In3SrNaP4 (P-43m, cubic), Pt substituting for Na (PtNa), 1 out of 4 by DFT (PBE) => net spin magnetisation per cell 1 μ_B, maximum local spin moment 0.179 μ_B
InN (indium mononitride), neutral In-site vacancy (VIn), 36-atom supercell by r2SCAN meta-GGA => net spin magnetisation per cell 3.074 μ_B, maximum local spin moment 0.644 μ_B